| formula | functional | remark | E_m(Ru_Rh–V_Rh) along [1-10] [eV] |
|---|---|---|---|
| Ru diffusion along the Σ11 [1-10] symmetric tilt boundary with a (113) boundary plane in fcc Rh | r²SCAN | this method missed its lab check | 1.02 |